WC run on Ga2S2Te in I4_1md, uniaxial strain ∥ [100]: +3%, transverse dimensions constant finished: total energy per atom referenced to zero strain = 3.538 meV atom⁻¹, uniaxial tensile stress (negative in compression) = 1.628 GPa
AM05 run on LaIr in C2/m finished: average volume per atom = 29.6 Å³ per atom
PBEsol run on CuIn3P2Te2 in P-4m2 finished: bulk modulus K = 58 GPa
r2SCAN run on Ca3LaPd2Zn4 in C2 finished: calculated band gap = 0.00 eV
HISS+SOC run on CsPbBr3 in Cmcm, +1.2% (010) biaxial strain finished: calculated band gap = 2.92 eV
TASK run on LaTlSTe in R3m finished: calculated band gap = 2.76 eV
PBEsol run on Ca4Pt2FeNiN2 in I4/mmm, -0.8% (001) biaxial strain finished: mean density of states in a window of roughly ±0.2 eV centred on E_F = 0.366 states/eV per atom, spin polarisation near the Fermi level = -9.50 %, maximum atom-resolved spin moment = 1.282 μ_B, total energy per atom referenced to zero strain = 1.220 meV atom⁻¹, average in-plane stress (tensile positive) = -1.449 GPa
r2SCAN run on In5NAs4 in R3m finished: average volume per atom = 25.8 Å³ per atom
r2SCAN run on ZnO, -0.75% (10-10) biaxial strain finished: total energy per atom referenced to zero strain = 0.779 meV atom⁻¹, average in-plane stress (tensile positive) = -1.403 GPa
PBEsol run on AgSeO3 in P2_1/m, fixed AgTeO3 cell finished: lowest zone-center optical phonon frequency (negative if imaginary) = -262.1 cm-1
LDA run on Ge4C in R3m, +3% biaxial strain in the (0001) plane finished: mean density of states in a window of roughly ±0.2 eV centred on E_F = 0.096 states/eV per atom
PBEsol run on MgGa4As4Se in R3m finished: formation enthalpy = -0.46 eV atom⁻¹
PET-OMat-S (machine-learned potential) run on Cu6InSn in Fm-3m finished: bulk modulus K = 105 GPa
PET-MAD-S 1.6 (machine-learned potential) run on HgNi in Pm-3m, -2.25% (001) biaxial strain (remark: without LO-TO splitting) finished: highest-frequency Γ mode without LO–TO splitting = 185 cm-1
PBEsol run on Hf3TiCN3 in Immm (remark: without LO-TO splitting) finished: highest-frequency Γ mode without LO–TO splitting = 641 cm-1
DSH run on In3GaTeSe2S in Pm finished: calculated band gap = 1.69 eV